Computed values

Task: estimate the hybrid DFT (HSE06) result for interstitial H next to interstitial O in beta-Si3N4 (P63/m) (charge 0, spin 1/2, about C1 symmetry, nucleus: Si with 4 N at 1.73 to 1.74 Å, 2.96 Å from the atom with the most spin) (remark: this charge is never the stable one; the isotropic part lacks core polarization).
Answer: ²⁹Si HFC Axx (principal value of smallest magnitude) -1.57 MHz, median-magnitude eigenvalue of A(²⁹Si) -1.58 MHz and ²⁹Si HF tensor principal value Aii (largest in magnitude) -2.98 MHz

Task: estimate the hybrid DFT (HSE06) result for B on Si's site next to N on O's site in α-quartz SiO2 (P3221) (charge -1, spin 1/2, about C1 symmetry, nucleus: Si with 3 O at 1.63 Å and 1 N at 1.69 Å, 1.69 Å from the atom with the most spin) (remark: the isotropic part lacks core polarization).
Answer: ²⁹Si HFC Axx (principal value of smallest magnitude) 41.2 MHz, median-magnitude eigenvalue of A(²⁹Si) 46.1 MHz and ²⁹Si HF tensor principal value Aii (largest in magnitude) 48.9 MHz

Task: estimate the hybrid DFT (HSE06) result for a manganese-for-silicon substitution in 4H-silicon carbide (4H polytype, charge -2, spin 5/2, on the hexagonal site of Si, about C3v symmetry, nucleus: Si with 4 C at 1.82 to 1.90 Å, 3.08 Å from the atom with the most spin, mean of 9 alike) (remark: the isotropic part lacks core polarization).
Answer: ²⁹Si HFC Axx (principal value of smallest magnitude) -5.02 MHz, median-magnitude eigenvalue of A(²⁹Si) -5.32 MHz and ²⁹Si HF tensor principal value Aii (largest in magnitude) -6.56 MHz

Task: estimate the hybrid DFT (HSE06) result for Au on Si's site next to interstitial F in diamond cubic Si (Fd-3m) (charge 0, spin 1, about Cs symmetry, nucleus: Si with 4 Si at 2.34 to 2.36 Å, 3.73 Å from the atom with the most spin, mean of 2 alike) (remark: the ground state is unsure; the isotropic part lacks core polarization).
Answer: ²⁹Si HFC Axx (principal value of smallest magnitude) -14.0 MHz, median-magnitude eigenvalue of A(²⁹Si) -14.5 MHz and ²⁹Si HF tensor principal value Aii (largest in magnitude) -21.8 MHz